{"formula": "AlP (F-43m) with 6.25% of the Al atoms replaced by Ge (1.5×10²¹ cm⁻³)", "case": "neutral dopants in a periodic supercell, undoped r2SCAN lattice parameters, without SOC", "xc": "LAK on r²SCAN geometries", "remark": "not checked against measurements", "calculated host bandgap before doping [eV]": 2.399}
{"formula": "Si(111) with each topmost Si atom capped by a single OH group", "case": "band of the rock of CH3 bonded to Si (the highest in wavenumber of 3 such; 3 modes per cell) at the reacting site after the step O-H* + SiMe3(NMe2) → O-SiMe3* + HNMe2, computational cell 1.2 nm² in area", "xc": "r²SCAN+rVV10", "remark": "an idealized termination; the product may have lower forms", "contribution of the assigned motion to the band [%]": 73}
{"formula": "monoclinic indium gallium zinc oxide", "sg": "#10", "case": "rhodium incorporated on the gallium sublattice, Ga and Zn ordered in rows, charge 0, spin 1, about Cs symmetry, nucleus: Zn with 4 O at 1.97 to 1.99 Å, 3.36 Å from the atom with the most spin, mean of 2 alike", "xc": "PBEsol on HSE06 geometries", "⁶⁷Zn quadrupolar coupling constant CQ [MHz]": 5.79, "atomic spin population (Voronoi partitioning) [electrons]": 0.015}
{"formula": "normal-density amorphous SiO₂ generated by bond switching", "case": "reaction Si-O + H2 → Si-H + H-O of one molecule with one Si-O bond, single typical site: bond length 1.61 Å, Si under attack with 4 O neighbors, departing O with 2 Si neighbors and a bond angle of 146°", "xc": "transition-state theory on r²SCAN+rVV10", "remark": "not checked against measurements; the glass is a bond-switching model; no tunnelling or back reaction", "log10(A/s⁻¹) at 25 °C (ZPE term included in A)": 12.0, "lg k at 400 °C (rate constant k in s⁻¹, reactant molecule already beside the bond)": -6.4, "log₁₀ of the pseudo-first-order rate constant per bond in s⁻¹, in equilibrium with gas at 1 bar and 400 °C": -12.8, "log10(A/s⁻¹) at 400 °C (ZPE term included in A)": 11.8, "lg k at 900 °C (rate constant k in s⁻¹, reactant molecule already beside the bond)": 1.2, "log₁₀ of the pseudo-first-order rate constant per bond in s⁻¹, in equilibrium with gas at 1 bar and 900 °C": -4.5}
{"formula": "HfOF₂ in amorphous form", "case": "top Hf atom (originally bonded to 6 F) carrying 2 I (the surface has 2 F fewer), periodic surface cell, 1.39 nm² in area", "xc": "r²SCAN+rVV10", "remark": "a state may be metastable; one site of one small amorphous model", "Hf Bader charge [e]": 2.74, "total ligand charge by Bader partitioning [e]": -1.16, "outward relaxation of the Hf atom [Å]": 0.33, "minimum bond length of the Hf atom to the surface [Å]": 1.96, "number of bonds still linking the Hf atom to the surface": 3}
{"formula": "a-In-Zn-O (cation ratio In:Zn = 1:1)", "case": "O atom (bonded to 2 In and 2 Zn; 3.12 Å from the defect) at an O vacancy (charge 0; the missing O was bonded to 2 In and 2 Zn; nearest metals In at 1.7 Å, In at 2.0 Å, Zn at 2.1 Å, Zn at 2.5 Å and In at 3.6 Å)", "xc": "HSE06 on r²SCAN geometries", "remark": "such values missed their lab check; a learned potential made the glass", "C_Q (e²qQ/h) of ¹⁷O [MHz]": 1.96}
{"formula": "ZrSiO4", "sg": "I41/amd", "case": "vacancy of Zr, charge -1, spin 1/2, about C1 symmetry, nucleus: Si with 4 O at 1.58 to 1.66 Å, 3.25 Å from the atom with the most spin", "xc": "HSE06 hybrid DFT", "remark": "this charge is never the stable one; the state is in doubt", "atomic spin population (Voronoi partitioning) [electrons]": 0.000}
{"formula": "amorphous HfAl₂O₅ network", "case": "reaction Al-O + H2 → Al-H + H-O of one molecule with one Al-O bond, one typical bond, r = 1.82 Å, θ(Al–O–Al) = 98°/132° to it, nearest neighbors of attacked Al: 5 O, of leaving O: 3 Al", "xc": "rev-vdW-DF2 on r²SCAN+rVV10 geometries", "remark": "not checked against measurements; a learned potential made the glass; other bonds change too; the search is unsure in glasses with a metal", "insertion energy of the intact molecule from the gas phase to a site beside the bond in the empty glass [eV]": 1.28}
{"formula": "reaction AlH3(N(CH3)3)* → AlH3* + N(CH3)3* on Ir(111) precovered with 1.9 hfac per nm²", "case": "1.61 nm² cell, hfac: hexafluoroacetylacetonate", "xc": "harmonic transition-state theory on rev-vdW-DF2", "remark": "this method missed its lab check on clean surfaces' barriers; it may split as it lands; the barrier may be too high, as the path starts above the reactants' lowest state; only an estimate, as no saddle converged; may be too fast, as any rise to the separated fragments isn't counted; further bonds break past the saddle", "log10 of the forward rate coefficient in s⁻¹ at 200 °C": -11.5, "log10 of the forward rate coefficient in s⁻¹ at 300 °C": -7.2, "log10 of the forward rate coefficient in s⁻¹ at 400 °C": -4.1}
{"formula": "interfacial O vacancy in the SiO₂/Si(001) model 3", "case": "5.7 Å into the amorphous SiO2 from interface 1, total charge 0, reaction: Si-Si + a free H atom → Si• + H-Si, or a bridge of H", "xc": "LC-ωPBE", "remark": "one path at one site in one model; not checked against measurements", "E_initial (ref. neutral site + isolated H atom) [eV]": 0.03, "TS energy vs. the neutral site alone plus a free H atom [eV]": 0.08, "E_fin relative to the isolated neutral site and a free H atom [eV]": -2.17}
{"formula": "bare (0001) surface of β-Si₃N₄", "case": "band of the rock of CH3 bonded to N (mixed with the antisymmetric deformation of CH3 bonded to N; the highest in wavenumber of 3 such; one mode per cell) at the reacting site after the step SiMe3(NMe2) → SiMe3* + NMe2*, computational cell 1.5 nm² in area", "xc": "r²SCAN+rVV10", "remark": "not checked against measurements; the product may have lower forms", "IR intensity per cell with the field normal to the surface [km/mol]": 20}
{"formula": "MgO(100) (clean surface)", "case": "C atom (in C4F5; bonded to 2 F and C) of reacted hexafluorobutadiene (split into C4F5 (on Mg and O) and F (on Mg)), adsorbed at a surface density of 0.71 × 10¹⁴ per cm²", "xc": "r²SCAN ΔSCF on r²SCAN+rVV10 geometries", "remark": "not checked against measurements; other products may be lower; less sure, as electrons probably drifted into a level that the hole pulls down", "C 1s binding energy minus that of C bonded to 2 F and C in gaseous C₄F₆ [eV]": -1.67, "C 1s final-state shift vs. C with 2 F and one C as nearest neighbors in C₄F₆ vapor [eV]": -0.88}